Computed values

Formula; Symmetry; Case; Functional; Remark; Result
Sc2GaAlO6; R3, #146; -; PBEsol; -; "elastic constant C33 252.5 GPa; elastic constant C44 84.73 GPa"
ZnCr2O4; I41/amd, #141; -; LDA+U; -; "hole mass (harmonic mean over directions) 2.013 m_e; largest spin moment on one atom 2.438 μB"
MgSi2; R-3m, #166; uniaxial [0001] strain of +0.8%; PBEsol; -; calculated band gap 0.0 eV
alpha-quartz SiO2; P3121, #152; at 20 GPa; PBE; -; change in volume -25.80 %
RuPt; R-3m, #166; -; LDA; without LO-TO splitting; highest zone-center phonon frequency 225 cm-1
ferberite (FeWO4); -; ferromagnetic (001) sheets with alternating magnetization; LAK; -; net magnetic moment 0.0 μB/atom
NaVP2S7; C2, #5; -; HSE06; -; net magnetic moment 0.2 μB/atom
NbW3Mo2; Amm2, #38; uniaxial [010] strain of +2.25%, laterally clamped; PET-MAD-S 1.6 (machine-learned potential); -; "energy relative to the unstrained cell 8.135 meV/atom; uniaxial stress, positive in tension 7.098 GPa"